Computed values

crystal; symmetry; method; remark; formation energy [eV/atom]
trigonal PbWS3Se; P3m1; DFT (LDA); doubtful: it includes the strain energy of another functional's geometry; -0.19
monoclinic TiTa2W2Cr; C2/m; DFT-PBE; doubtful: it includes the strain energy of another functional's geometry; -0.05